r²SCAN gives strontium platinum phosphide (SrPt3P) [P4/nmm] a share of sunlight that a flat surface absorbs of 45 %, a plasmonic quality −ε1/ε2 at 633 nm of 0.00, a reflectance at 633 nm of 55 %, a transmittance of daylight through a film 10 nm thick of 21 %, a contrast of the reflectance between polarisations at 633 nm of 6 points and a ratio of the second-greatest to the greatest of the three principal plasma energies of 0.86. r²SCAN gives hafnium copper silicide (Hf4CuSi4) [C2/m] a share of sunlight that a flat surface absorbs of 47 %, a plasmonic quality −ε1/ε2 at 633 nm of 0.00, a reflectance at 633 nm of 51 %, a contrast of the reflectance between polarisations at 633 nm of 3 points and a ratio of the second-greatest to the greatest of the three principal plasma energies of 0.92. r²SCAN gives CuBi intermetallic [Pmma] a share of sunlight that a flat surface absorbs of 38 %, a plasmonic quality −ε1/ε2 at 1550 nm of 0.44, a reflectance at 1550 nm of 69 %, a contrast of the reflectance between polarisations at 1550 nm of 25 points and a ratio of the second-greatest to the greatest of the three principal plasma energies of 0.87. r²SCAN predicts that ordered Sr0.5Ca0.5GaSi [P-6m2] has a share of sunlight that a flat surface absorbs of 56 %, a plasmonic quality −ε1/ε2 at 555 nm of 0.00, a reflectance at 555 nm of 38 %, a transmittance of daylight through a film 10 nm thick of 33 %, a contrast of the reflectance between polarisations at 555 nm of 23 points and a ratio of the second-greatest to the greatest of the three principal plasma energies of 0.93. r2SCAN+rVV10 predicts that Ba2Pt3 intermetallic [Cmce] has a share of sunlight that a flat surface absorbs of 54 %, a plasmonic quality −ε1/ε2 at 1064 nm of 0.00, a reflectance at 1064 nm of 46 %, a transmittance of daylight through a film 10 nm thick of 31 %, a contrast of the reflectance between polarisations at 1064 nm of 22 points and a ratio of the second-greatest to the greatest of the three principal plasma energies of 0.83. r2SCAN+rVV10 gives BaHgIn3 intermetallic [I4mm] a share of sunlight that a flat surface absorbs of 38 %, a plasmonic quality −ε1/ε2 at 633 nm of 0.16, a reflectance at 633 nm of 58 %, a transmittance of daylight through a film 10 nm thick of 20 % and a contrast of the reflectance between polarisations at 633 nm of 1 points. r2SCAN+rVV10 predicts that Ba2Bi3 intermetallic [Immm] has a share of sunlight that a flat surface absorbs of 52 %, a plasmonic quality −ε1/ε2 at 532 nm of 0.00, a reflectance at 532 nm of 50 %, a transmittance of daylight through a film 10 nm thick of 32 % and a contrast of the reflectance between polarisations at 532 nm of 23 points. r²SCAN predicts that CsCl-type ScCo has a share of sunlight that a flat surface absorbs of 48 %, a plasmonic quality −ε1/ε2 at 633 nm of 0.00, a reflectance at 633 nm of 49 %, a transmittance of daylight through a film 10 nm thick of 24 %, a contrast of the reflectance between polarisations at 633 nm of 1 points and a ratio of the second-greatest to the greatest of the three principal plasma energies of 1.